PBEsol gives In4PAsSb2 in Cm a heat of formation of -0.10 eV atom⁻¹.
Experiment gives NiSe (phase not stated) a formation enthalpy of -14.1 kcal/mol (298 K). LDA predicts that NiSe in F-43m (remark: doubtful: it includes the strain energy of another functional's geometry) has a heat of formation of -0.18 eV atom⁻¹.
LAK predicts that AuNiSn2 in P-31m (remark: doubtful: it includes the strain energy of another functional's geometry) has a heat of formation of 0.07 eV atom⁻¹.
PBE predicts that SnC3 in P-4m2 has a heat of formation of 1.45 eV atom⁻¹.
rev-vdW-DF2 predicts that Hf2Se3Te in P-3m1 (ordered P3m1 structure with 12% unlike-atom pairs) (remark: doubtful: it includes the strain energy of another functional's geometry) has a heat of formation of -1.28 eV atom⁻¹.
PBE gives Cd3SnTe4 in Imma a heat of formation of -0.29 eV atom⁻¹.
PBE gives a sheet of WPt2S6 (remark: doubtful: it includes the strain energy of another functional's geometry) a heat of formation of -0.03 eV atom⁻¹.
PBE predicts that PbSiH8 in Amm2 (remark: doubtful: it relaxed to a cell whose proportions differ from the given one's by over 8%) has a heat of formation of 0.31 eV atom⁻¹.
PBE gives Mn3InN in Pm-3m a heat of formation of -0.13 eV atom⁻¹.
r2SCAN+SOC gives Tl2LiSbI6 in Fm-3m (remark: doubtful: it includes the strain energy of another functional's geometry) a heat of formation of -0.73 eV atom⁻¹.
As measured, ZrO2 (phase not stated) has a formation enthalpy of -1098.2 kJ/mol, or -3.794 eV/atom. LDA predicts that orthorhombic-I ZrO2 in Pbca has a heat of formation of -3.89 eV atom⁻¹.
WC gives Ca3Hf3Si2C2 in P-4m2 (remark: doubtful: it includes the strain energy of another functional's geometry) a heat of formation of -0.22 eV atom⁻¹.